{"formula": "TaNiTe₂", "sg": "Pmna", "case": "structure relaxed with r2SCAN, axes chosen so that a > b > c", "xc": "HSE06", "remark": "without dispersion, so weakly bound layers or chains may lie too far apart", "ρλ along the a axis at constant λ [×10⁻¹⁶ Ω m²]": 97.6, "b-axis ρ₀λ figure of merit in the constant-mean-free-path approximation [×10⁻¹⁶ Ω m²]": 126, "ρλ along the c axis at constant λ [×10⁻¹⁶ Ω m²]": 17.9, "product of bulk resistivity and electron mean free path ρ0λ (constant λ, conductivity averaged over directions) [×10⁻¹⁶ Ω m²]": 40.5}
{"formula": "epsilon-ZrH2", "sg": "I4/mmm", "case": "r2SCAN structure", "xc": "r2SCAN + Boltzmann transport with a constant mean free path", "remark": "this method missed its lab check; the bands' parts of the mean Hall coefficient nearly cancel, so unequal scattering could change even its sign", "single-band carrier concentration at 295 K from the absolute value of the mean RH [×10²² cm⁻³]": 1.62, "μ_Hall/ℓ (T = 295 K, MFP ℓ in nm) [cm2/V·s]": 1.99}
{"formula": "α-cristobalite SiO2(101) with 4.9 single silanols per nm²", "case": "etch step (*NH)2(*O)SiF + HF(g) → (*NH)2SiF2 + *OH (HF breaking the Si-O back bond; NH in place of two of the site's O neighbours), 1.63 nm² cell", "xc": "r2SCAN+rVV10", "remark": "this method missed its lab check on barriers", "barrier height ΔE‡ above the adsorbed pre-reaction complex [eV]": 1.68, "transition state energy ETS referenced to the free reactants [eV]": 0.99, "backward activation energy Ea,b [eV]": 1.17}
{"formula": "alpha-Ga2O3", "sg": "R-3c", "case": "Nb on Ga's site", "xc": "HSE06", "nearest-neighbour Nb–O distance, charge state +2 [Å]": 1.89, "Nb off-site displacement, q = +2 [Å]": 0.00, "nearest-neighbour Nb–O distance, charge state +1 [Å]": 1.90, "Nb off-site displacement, q = +1 [Å]": 0.06, "nearest-neighbour Nb–O distance, charge state 0 [Å]": 2.07, "Nb off-site displacement, q = 0 [Å]": 0.02}
{"formula": "initially bare W(110), then modified (added H: 28.3 per nm²)", "case": "recoil ejection of H from the surface, kick along the outward normal to the H atom, which has 1 H-W bond to the surface and is outermost, 0.85 nm² cell at 0 K", "xc": "r²SCAN", "hydrogen–tungsten bond length to the surface before the kick [Å]": 1.73, "net Bader charge of the kicked hydrogen atom prior to recoil [e]": -0.17, "average QTAIM charge of the W atoms directly bonded to it before the impulse [e]": 0.55}
{"formula": "scission of surface-bound Ti(NH)Br₃ into surface-bound TiBr₃ and NH on the N/Ti termination of TiN(100)", "xc": "harmonic transition-state theory on r2SCAN+rVV10//rev-vdW-DF2", "remark": "the same calculation in rev-vdW-DF2 missed its lab check on barriers", "lg(k_fwd/s⁻¹) at 200 °C": -15.6, "lg(k_fwd/s⁻¹) at 300 °C": -10.5, "lg(k_fwd/s⁻¹) at 400 °C": -6.9, "common logarithm of the rate constant of the back reaction in s⁻¹ per site, at 300 °C and unit coverages": 5.5}
{"formula": "cyclo[C(CHCH₃)CHCHCHCH]* → cyclo[C(CHCH₂)CHCHCHCH]* + H* on Ru/Si-terminated CsCl-type RuSi(110)", "xc": "harmonic transition-state theory on RPBE//rev-vdW-DF2", "lg(k_fwd/s⁻¹) at 200 °C": 2.4, "lg(k_fwd/s⁻¹) at 300 °C": 4.2, "lg(k_fwd/s⁻¹) at 400 °C": 5.5, "common logarithm of the rate constant of the back reaction in s⁻¹ per site, at 300 °C and unit coverages": 7.2, "log₁₀ of the surface reaction probability per collision from the gas phase at 300 °C": -13.6}
{"formula": "amorphous InZnO_x (In/Zn = 5/1)", "case": "O atom (neighbours Zn at 1.93 Å (which has 4 O), In at 2.08 Å (5 O), In at 2.30 Å (6 O); 2.66 Å from the defect) at an O vacancy (charge +1; the missing O was bonded to 3 In; nearest metals In at 2.0 Å, In at 2.0 Å, In at 2.3 Å, Zn at 3.4 Å and Zn at 3.5 Å)", "xc": "LAK on r2SCAN geometries", "remark": "not checked against measurements; a learned potential made the glass; it may ionize in a larger cell; this form is never the stable one in HSE06", "¹⁷O a_iso [MHz]": -54.6, "¹⁷O HFC tensor principal value of least magnitude [MHz]": -43.8, "¹⁷O hyperfine tensor eigenvalue of second-largest magnitude [MHz]": -44.0, "¹⁷O HFC tensor principal value of greatest magnitude [MHz]": -76.1}
{"formula": "the gas-phase ion-pair formation e⁻ + GaCl(NH3) → Ga(NH3)⁺ + Cl⁻ + e⁻", "xc": "PBE0-D3(BJ)//ωB97X-D3(BJ)", "remark": "not checked against measurements", "thermochemical threshold Eth(0 K) [eV]": 6.24}
{"formula": "Si dangling bond (backed by three N) with P in place of the Si near the interface of Si3N4 on the polar faces of GaN", "case": "1.0 Å into amorphous Si₃N₄ from interface 2 (N face, (0001̄), of GaN)", "xc": "HSE06", "remark": "one site in one model", "total spin magnetic moment (q = +2) [μ_B]": 0.00, "shortest interatomic distance from the P atom to a bonded neighbour, N, charge state +2 [Å]": 1.613, "IAO charge of the P atom, charge state +2 [e]": 1.75}
{"formula": "the gas-phase dissociative electron attachment e⁻ + RhHCl2 → RhCl2 + H⁻", "xc": "B2GP-PLYP-D3(BJ)//ωB97X-D3(BJ)", "remark": "not checked against measurements; a ground state's spin is unsure", "thermochemical threshold Eth(0 K) [eV]": 1.81}
{"formula": "rutile TiO2 with 2 Er for Ti and 1 O vacancy in 12 formula units", "case": "lowest arrangement found, stress-free, space group Pm, the ideal rutile cell's axes a ≤ b, single domain at 0 K and fixed strain", "xc": "r2SCAN+rVV10 with PBEsol's Born charges and ε∞", "remark": "this method missed its lab check; the rutile cell can't hold a distortion that may lower it; functionals disagree on whether it's polar; the cell is polar, so this may be a frozen ferroelectric's response; its symmetry isn't settled; undoped rutile TiO2 comes out much too soft", "effective dielectric constant along the b axis over a ±1 MV/cm field range": 57.2, "ΔPb at 1 MV/cm (stiffer polarity) [μC/cm²]": 4.93, "ESD at 1 MV/cm along b (stiffer bias polarity) [J/cm³]": 2.30, "P_ind along b at 1 MV/cm (softer field polarity) [μC/cm²]": 5.02, "energy-storage density W at E = 1 MV/cm (E ∥ b, softer polarity) [J/cm³]": 2.34}
{"formula": "SiF₂CH₃ adsorbate on the Si termination of hexagonal MoSi₂(101̄1)", "xc": "optB88-vdW//rev-vdW-DF2", "remark": "the same calculation in rev-vdW-DF2 missed its lab check; some starts fell apart, so it may be short-lived", "formation energy referenced to gas-phase CH₄, SiH₄, HF and H₂ [eV]": -3.00}
{"formula": "gaseous CH3CH2CHCH2", "case": "at 10 Pa with 100 Pa N₂ as the bath gas", "xc": "unimolecular rate theory on CCSD(T)//PBE0-D3(BJ)", "remark": "the same calculation in ωB97M-V missed its lab check on main-group rates; faster routes may be missing; the program warned about an electronic state", "common logarithm of the upper bound to the total one-step unimolecular thermal decomposition rate in s⁻¹ at 100 °C": -25.3, "common logarithm of the upper bound to the total one-step unimolecular thermal decomposition rate in s⁻¹ at 200 °C": -16.0, "common logarithm of the upper bound to the total one-step unimolecular thermal decomposition rate in s⁻¹ at 300 °C": -10.0, "common logarithm of the upper bound to the total one-step unimolecular thermal decomposition rate in s⁻¹ at 400 °C": -5.8, "lower bound on the temperature at which the total one-step unimolecular decomposition rate reaches 0.01 s⁻¹ [°C]": 530}
{"formula": "Mo((CH3)3CN)(NH) adsorbed on Mo/N-terminated β-Mo2N(001)", "xc": "rev-vdW-DF2", "remark": "this method missed its lab check; the program warned about an electronic state", "E_form using solid Mo and CH₄, NH₃ and H₂ gases as references [eV]": 1.32}
{"formula": "the gas-phase dissociative ionization e⁻ + V(O)Me → VO⁺ + CH3 + 2 e⁻", "xc": "r2SCAN-D4//ωB97X-D3(BJ)", "remark": "not checked against measurements", "thermochemical threshold Eth(0 K) [eV]": 9.79}